First-principles data

| compound | space group | system | method | remark | result |
|---|---|---|---|---|---|
| Ru2NiGa3 | P4/mmm | - | PBEsol+DMFT | - | largest lasting moment of a d shell in the paramagnet 0.108 μB; largest instantaneous moment of a d shell 1.436 μB; mass enhancement of the quasiparticles 1.189 |
| V4PS8 | No. 216 | Cr on the vanadium site, 1 in every 8 substituted | PBEsol+DMFT | - | largest lasting moment of a d shell in the paramagnet 0.614 μB; largest instantaneous moment of a d shell 1.881 μB |
| Sc3Ru2In3 | No. 157 | neutral In-on-Sc antisite, supercell of 24 atoms | PBEsol+DMFT | - | largest lasting moment of a d shell in the paramagnet 0.098 μB; largest instantaneous moment of a d shell 1.461 μB |
| full-Heusler TiMn2Al | - | - | PBEsol+DMFT | - | largest lasting moment of a d shell in the paramagnet 1.591 μB; largest instantaneous moment of a d shell 2.460 μB |
| MnFe4Al3 | No. 123 | (110) slab, thickness t = 4.0 Å | PBEsol+DMFT | - | largest lasting moment of a d shell in the paramagnet 3.601 μB; largest instantaneous moment of a d shell 3.740 μB |
| Sc3Zr3FeBi2 | No. 189 | neutral Sc-on-Zr antisite, supercell of 27 atoms | PBEsol+DMFT | doubtful: the cells may differ in a second way, such as a distortion that only some of them made, so their differences needn't come from the stated change | largest lasting moment of a d shell in the paramagnet 0.236 μB; largest instantaneous moment of a d shell 1.782 μB |
| Co2AgAl2 | I4/mmm | - | PBEsol+DMFT | - | largest lasting moment of a d shell in the paramagnet 0.545 μB; largest instantaneous moment of a d shell 1.458 μB; mass enhancement of the quasiparticles 2.048 |
| W2MoVO8 | No. 35 | (010) slab, thickness t = 10.2 Å | PBEsol+DMFT | doubtful: the result may owe much to the strain of another method's geometry | largest lasting moment of a d shell in the paramagnet 2.096 μB; largest instantaneous moment of a d shell 2.490 μB |
| Rh7Pt2 | No. 162 | - | PBEsol+DMFT | - | largest lasting moment of a d shell in the paramagnet 0.160 μB; largest instantaneous moment of a d shell 1.318 μB; mass enhancement of the quasiparticles 1.205 |
| Ti5Sn3O | No. 193 | - | PBEsol+DMFT | - | largest lasting moment of a d shell in the paramagnet 0.219 μB; largest instantaneous moment of a d shell 1.689 μB |
| Sr2CaTcO6 | I4/m | - | PBEsol+DMFT | - | largest lasting moment of a d shell in the paramagnet 0.716 μB; largest instantaneous moment of a d shell 1.749 μB; mass enhancement of the quasiparticles 1.618 |
| NiZn2O4 | No. 74 | neutral vacant Zn site (6-fold site), supercell of 28 atoms | PBEsol+DMFT | - | largest lasting moment of a d shell in the paramagnet 0.052 μB; largest instantaneous moment of a d shell 1.205 μB |
| LiZnSc4Ni2 | No. 123 | - | PBEsol+DMFT | - | largest lasting moment of a d shell in the paramagnet 0.065 μB; largest instantaneous moment of a d shell 1.026 μB; mass enhancement of the quasiparticles 1.066 |
| geikielite (MgTiO3) | - | Sr on the Mg site, 1 in every 14 substituted | PBEsol+DMFT | - | largest lasting moment of a d shell in the paramagnet 0.042 μB; largest instantaneous moment of a d shell 1.171 μB |
| ZrV2SnSe8 | No. 10 | Ta on the vanadium site (site 1 of 2), 1 in every 4 substituted | PBEsol+DMFT | - | largest lasting moment of a d shell in the paramagnet 2.242 μB; largest instantaneous moment of a d shell 2.606 μB |
| Mo3VS6Se2 | No. 6 | - | PBEsol+DMFT | - | largest lasting moment of a d shell in the paramagnet 0.274 μB; largest instantaneous moment of a d shell 1.802 μB |
| CuNi2TeO6 | No. 146 | neutral vacant Ni site (site 2 of 2), supercell of 40 atoms | PBEsol+DMFT | - | largest lasting moment of a d shell in the paramagnet 1.860 μB; largest instantaneous moment of a d shell 1.903 μB |
| Co3PdNi | No. 160 | - | PBEsol+DMFT | - | largest lasting moment of a d shell in the paramagnet 1.108 μB; largest instantaneous moment of a d shell 1.730 μB |
| NiCo2Se4 | C2/m | (010) surface, 3.5 Å film | PBEsol+DMFT | - | largest lasting moment of a d shell in the paramagnet 0.307 μB; largest instantaneous moment of a d shell 1.524 μB; mass enhancement of the quasiparticles 1.378 |
| Pd3NiGa4 | No. 146 | Zn on the Ga site (next to 6 Ga, 1 Ni and 6 Pd), 25% Zn doping | PBEsol+DMFT | - | largest lasting moment of a d shell in the paramagnet 0.078 μB; largest instantaneous moment of a d shell 0.968 μB |
| CuMoO4-III | No. 2 | Li on the Mo site, 1 in every 4 substituted | PBEsol+DMFT | not the ground state | largest lasting moment of a d shell in the paramagnet 0.648 μB; largest instantaneous moment of a d shell 0.966 μB |
| TiPd6Ni | No. 123 | neutral vacant Ni site, supercell of 32 atoms | PBEsol+DMFT | - | largest lasting moment of a d shell in the paramagnet 0.649 μB; largest instantaneous moment of a d shell 1.575 μB |
| FePd2Cu | No. 123 | - | PBEsol+DMFT | - | largest lasting moment of a d shell in the paramagnet 2.877 μB; largest instantaneous moment of a d shell 3.000 μB |
| LiSrCuF6 | No. 149 | Br on the F site, 1 in every 18 substituted | PBEsol+DMFT | - | largest lasting moment of a d shell in the paramagnet 1.827 μB; largest instantaneous moment of a d shell 1.868 μB |